Simulation summary

r2SCAN gives Au8Zn2Al3 (Cmmm) a V/N of 17.6 A^3/atom.
r2SCAN+rVV10 gives K2SeI6 (I4/m) an average Bader volume of K of 23.9 Å3, an average Bader volume of Se of 18.9 Å3 and an average Bader volume of I of 46.8 Å3.
r2SCAN+rVV10 gives CsSmGeS4 (P2_12_12_1) a Cs-site Vzz of 6.55 ×10²¹ V/m², an electric field gradient asymmetry η at the cesium nucleus of 0.29, a modulus of the cesium nuclear quadrupole coupling e²Qq/h of 0.543 MHz, a highest nuclear quadrupole resonance frequency of cesium of 0.115 MHz, a Ge-site Vzz of -2.94 ×10²¹ V/m² and an electric field gradient asymmetry η at the germanium nucleus of 0.70.
r2SCAN+rVV10 gives pyridine iodine monochloride (P2_1/m) an electron effective mass of 4.70 m₀.